Simulation summary

formula  system  theory  remark  result
diffusion of the interstitial H along the Σ13 (510)[001] symmetric tilt grain boundary in rock-salt TiN  -  r²SCAN  not checked against measurements; a path might leave an antisite behind  migration barrier along the easiest direction, referenced to bulk 0.59 eV
diffusion of the Si self-interstitial along the coincidence interface of Si-terminated NiSi2(111) with Ti-terminated TiN(111)  matched at 7:12 surface cells, rotated by 10.9°, TiN strained by -2.8% and -2.8%  r²SCAN  this method missed its lab check; an idealized interface; a path might leave an antisite behind; the defect's lowest form includes an antisite, and might come apart  migration barrier along the easiest direction, referenced to bulk 0.62 eV; migration barrier in the easiest direction minus the bulk's, plus the segregation energy -2.65 eV